{"formula": "4-atom iridium nucleus on the clean NiAl(110) surface", "xc": "r2SCAN+rVV10", "remark": "this method missed its lab check; reactions weren't searched for, so a lower one may exist", "energy difference E(surface bonds broken) − E(lowest intact form) [eV]": -1.22}
{"formula": "Si0.5Ge0.5(100)-(2×1), with one H on each dimer atom", "case": "reaction Ge-H* + Ru(tmm)(CO)3 → Ge-Ru(CO)3(tmm·H)* (Ru(tmm)(CO)3 = tricarbonyl(trimethylenemethane)ruthenium), 1.22 nm² cell", "xc": "ωB97M-V//r2SCAN+rVV10", "remark": "r2SCAN+rVV10 missed its lab check on barriers; from a constrained structure, not a true saddle; one random arrangement of the alloy", "activation energy from the adsorbed state [eV]": 1.63, "ETS relative to the separated reactants [eV]": 1.11}
{"formula": "gas-phase reaction CdMe → Cd + Me", "xc": "r2SCAN-D4//PBE0-D3(BJ)", "bond dissociation energy at 298 K (as an enthalpy) [kJ mol⁻¹]": 48.5}
{"formula": "added Ru atom in a-Si4O5N2", "case": "charge state q = +2, lowest-energy site per supercell, averaged over supercells", "xc": "DFT-r2SCAN", "remark": "this method missed its lab check; a learned potential made the glass", "distance between Ru and the closest atom [Å]": 2.01}
{"formula": "CH2CHCHCCH2* on Mo(111)", "xc": "r2SCAN+rVV10//rev-vdW-DF2", "remark": "the same calculation in rev-vdW-DF2 missed its lab check", "adsorption energy (negative values indicate binding) [eV]": -4.09, "formation energy referenced to gas-phase CH4 and H2 [eV]": 3.92}
{"formula": "gas-phase reaction Ni(CO)3(CNMe) → Ni(CO)2(CNMe) + CO", "case": "CNMe: methyl isocyanide", "xc": "PBE0-D3(BJ)", "remark": "this method missed its lab check", "bond dissociation energy at 298 K (as an enthalpy) [kJ mol⁻¹]": 111.0, "entropy of reaction at 298 K and 1 bar [J/(mol K)]": 159}
{"formula": "α-Al2O3", "case": "vacancy–H complex (v(O)–H(i)), charge -3, C1 symmetry, local vibrational mode: the 3rd highest of 3, a bend or wag of H across its bonds to Al and Al", "xc": "DFT-r2SCAN", "mode kinetic energy fraction on the defect H": 0.87, "polar angle θ of the displacement relative to c (defect H) [°]": 89}
{"formula": "AlP", "sg": "F-43m", "case": "(110) antiphase boundary, with an in-plane translation away from the ideal structure", "xc": "HSE06 on r2SCAN geometries", "remark": "not checked against measurements", "fault energy per unit area [mJ/m²]": 1116}
{"formula": "gas-phase dissociation MoMe6 → MoMe5 + CH3", "xc": "r2SCAN-D4//ωB97X-D3(BJ)", "remark": "not checked against measurements", "BDE at 0 K [eV]": 0.81}
{"formula": "substrate-free 1L h-BN with one adsorbed F atom", "xc": "r2SCAN+rVV10", "favoured charge state q for EF in the middle of the gap [e]": -1}
{"formula": "wurtzite CdSe", "sg": "P63mc", "case": "Zn at the Cd position", "xc": "DFT-HSE06", "sole stable charge state [e]": 0.00}
{"formula": "C", "sg": "Fd-3m", "case": "Cu on C's site, charge -1, 2 unpaired electrons, no free-carrier scattering, 1e20 defects/cm³", "xc": "r2SCAN + T-matrix and Boltzmann transport", "remark": "this method missed its lab check on dopants that give free carriers; leaves out scattering by the defect's spin or reorientation; rough, as its spin state depends on the k-points", "average inverse relaxation time for phonon-defect scattering at 4 THz (force-constant change ΔK only) [ns⁻¹]": 2.3, "average inverse relaxation time for phonon-defect scattering at 6 THz (force-constant change ΔK only) [ns⁻¹]": 17, "average inverse relaxation time for phonon-defect scattering at 8 THz (force-constant change ΔK only) [ns⁻¹]": 99, "average inverse relaxation time for phonon-defect scattering at 12 THz (force-constant change ΔK only) [ns⁻¹]": 270, "average inverse relaxation time for phonon-defect scattering at 16 THz (force-constant change ΔK only) [ns⁻¹]": 200, "average inverse relaxation time for phonon-defect scattering at 24 THz (force-constant change ΔK only) [ns⁻¹]": 110}
{"formula": "a-InGaZnO4", "case": "Ga atom (neighbours O at 1.81, 1.83 and 1.86 Å; H at 1.63 Å; nearest metal Zn at 2.69 Å; 1.63 Å from the defect) at an O vacancy holding one H (charge +1; as H on metal; the missing O was bonded to 1 In, 1 Ga and 1 Zn; nearest metals Zn at 2.0 Å, Ga at 2.0 Å, In at 2.5 Å, Ga at 2.7 Å and Ga at 3.1 Å)", "xc": "DFT-r2SCAN", "remark": "such values missed their lab check; a learned potential made the glass", "quadrupole interaction constant C_Q of the ⁷¹Ga nucleus [MHz]": -13.2, "asymmetry ηQ of the quadrupole coupling tensor": 0.20}
{"formula": "gas-phase reaction Ti(iPr)4 → TiH(iPr)3 + propene", "xc": "transition-state theory on PBE0-D3(BJ)", "remark": "not checked against measurements; the saddle lies below the separated products", "decadic logarithm of k∞ in s⁻¹ at a temperature of 200 °C": -1.1, "decadic logarithm of k∞ in s⁻¹ at a temperature of 300 °C": 1.4, "decadic logarithm of k∞ in s⁻¹ at a temperature of 400 °C": 3.2}
{"formula": "amorphous SiO2 functionalized with Si-CH3 at 4.1 groups per nm²", "case": "etch step (*O)2Si(CH3)2 + H2O(g) → (*O)Si(CH3)2(OH) + *OH (H2O breaking the Si-O back bond), Si site with initial bond lengths Si-O 1.64, 1.65 Å and Si-C 1.84, 1.85 Å, breaking the 1.64 Å bond, 1.45 nm² cell", "xc": "r2SCAN+rVV10", "remark": "may include the release of crowding strain; one patch of a glass that a learned potential made; one site of one small amorphous model", "r(Si–O) (newly formed bond, product) [Å]": 1.66, "r(O–H) (newly formed bond, product) [Å]": 0.97}
{"formula": "thermal ALD of Ru on Ru(0001) from Ru(cymene)(chd), then O2, then NH3", "case": "doses: 10 Pa for 2 s then 100 Pa for 10 s then 100 Pa for 10 s, with 5 s purges, chd: 1,3-cyclohexadiene, cymene: p-cymene", "xc": "a mean-field microkinetic model on RPBE//rev-vdW-DF2 (worse than guessing on published processes)", "remark": "this model missed its lab check; the model has no sink for the precursor's carbon, so any that stays limits growth; etching; that may be false, as this functional puts deposition too far uphill; etching may be this functional's error", "net Ru GPC at 400 °C [atoms/nm²]": -1.2}
{"formula": "monoclinic (P21/c) Hf0.5Zr0.5O2 with Er on 6.25% of the cation sites and compensating vacancies on 1.56% of the O sites", "case": "clamped to the polar phase's (111) plane at 0% biaxial strain, in its own lowest orientation, one quasi-random Hf15Zr15Er2O63 cell", "xc": "r2SCAN+rVV10", "remark": "the monoclinic phase is strongly distorted", "O effective coordination number": 3.2, "average bond length of O [Å]": 2.133}
{"formula": "Ta2O5 (amorphous)", "case": "one H2O molecule, energetically preferred site in one glass model, centered 2.45 Å from the nearest atom of the unperturbed network, closest approach H–O at 1.88 Å", "xc": "rev-vdW-DF2 on r2SCAN+rVV10 geometries", "remark": "not checked against measurements; a learned potential made the glass; for the intact gas, which may also react with the glass", "ΔE_sol (free gas → dissolved state, negative if exothermic) [eV]": -0.75}
{"formula": "reaction Mo(N(CH3)2)4* + H* → Mo(N(CH3)2)3* + HN(CH3)2* on Si-terminated Mo3Si(110)", "xc": "harmonic transition-state theory on r2SCAN+rVV10//rev-vdW-DF2", "remark": "the same calculation in rev-vdW-DF2 missed its lab check on barriers; the program warned about an electronic state; only an estimate, as no saddle converged", "log10 of the reverse rate constant in s⁻¹ at 300 °C, per site at unit coverages": -19.5}
{"formula": "interstitial H near SiO2 on the (0001) and (000-1) faces of 4H-SiC", "case": "1.6 Å into the amorphous SiO2 from interface 1, the Si face, (0001), of 4H-SiC against SiO2, bonded to 1 O at charge +1, bonded to 1 Si at charge -1", "xc": "DFT-HSE06", "remark": "one site in one model; the H stays a proton, with its electrons on the stack's own atoms; its depth differs with its charge; this method missed its lab check", "U_eff (q = 0) [eV]": -1.46}
{"formula": "bimolecular gas-phase exchange ZrCl4 + SiH(CH3)3 → ZrHCl3 + SiCl(CH3)3", "xc": "ωB97X-D3(BJ)", "bond length r(Zr–Cl) (reactant 1, reacting bond) [Å]": 2.31, "BO_Mayer(Zr–Cl) of the reacting bond in reactant 1": 1.12, "Hirshfeld partial charge on the Zr atom of the first reactant [e]": 0.63, "r(Si-H) for the reacting bond of reactant 2 [Å]": 1.49, "MBO of the reacting Si–H bond in reactant 2": 0.94, "charge on the silicon centre in the second reactant by Hirshfeld partitioning [e]": 0.36}
{"formula": "3-atom antimony nucleus on the clean GaN(10-10) surface", "case": "most stable horizontal arrangement", "xc": "r2SCAN+rVV10", "closest Sb···Sb contact within the cluster [Å]": 2.85, "closest contact with a surface N atom [Å]": 2.11, "qB(cluster) [e]": 0.68, "total Hirshfeld spin moment of the cluster [Bohr magnetons]": 0.4, "cluster–support adhesion energy, E_adh (gas-phase cluster fixed in the adsorbed geometry as reference, positive for binding) [eV]": 4.84}
{"formula": "amorphous indium gallium oxide with an atomic In:Ga ratio of 1:1", "case": "O atom (bonded to 2 In and 1 Ga at 1.87 to 2.21 Å), non-defective cell, melt-quench realization 1", "xc": "r2SCAN with semicore states", "remark": "such values missed their lab check; a learned potential made the glass", "C_Q (e²qQ/h) of ¹⁷O [MHz]": 3.82}
{"formula": "gaseous TiCl2I⁻", "case": "triplet, anion of: dichloroiodotitanium", "xc": "PBE0-D3(BJ)//ωB97X-D3(BJ)", "remark": "the singlet is spin-contaminated, so the true gap is probably about twice this", "ΔE_elec(singlet − triplet) [eV]": 0.32}